Crystal	Symmetry	System	Functional	Remark	Result	experiment
HgCdSTe	P3m1, trigonal	biaxial ε_∥ = +0.5%, (11-20) plane	r²SCAN	-	lattice constant a 4.414 Å; lattice constant c 7.271 Å; density 6.431 g/cm³; mean distance to the nearest neighbour 2.642 Å; shortest distance from Hg to its first shell of neighbours 2.575 Å; longest distance from Hg to its first shell of neighbours 2.793 Å	-
AuMgBa	P-62m, hexagonal	-	r²SCAN	-	computed band gap 0.00 eV	-
Mn2Ga2S5	P63/mmc	-	HSE	not the ground state	net moment 1.11 μB/atom	-
CdHgZn2S4	Ama2	-	PET-OMAD-S (machine-learned potential)	-	transverse speed of sound in a polycrystal 2.094 km/s; elastic Debye temperature 250.1 K	-
BiRhSe	P2_13, cubic	under an applied pressure of 6 GPa	SevenNet-l3i5 (machine-learned potential)	-	volume 20.6 Å³/atom	-
Au2Al2C3	R3m	at 4.5 GPa	GGA-PBEsol	-	volume 12.8 Å³/atom	-
Rb2SBr4	I4/mmm	+4.5% shear strain between [100] and [001]	GGA-PBEsol	-	energy relative to the unstrained cell 1.477 meV/atom; shear stress 0.290 GPa	-
NaSbO3	Cmcm, orthorhombic	+2% [010] uniaxial strain, lateral dimensions fixed	HSE06@PBE	-	computed band gap 2.27 eV	unstrained NaSbO3 (ilmenite, R-3): band gap = 3.6 eV